r2SCAN+rVV10 run on CoRuPd4Al6 (I4/mmm, no. 139) finished: calculated VBM–CBM gap = 0.0 eV
HSE06 run on ordered Mg0.5Hg0.5S (R3m, no. 160), P = 3 GPa finished: calculated VBM–CBM gap = 1.8 eV
HSE06 run on HgPbSe2 (P-4m2, no. 115) finished: calculated VBM–CBM gap = 0.8 eV
rMGGAC run on ordered Ge0.5Si0.5O2 (Cmmm, no. 65) finished: calculated VBM–CBM gap = 4.2 eV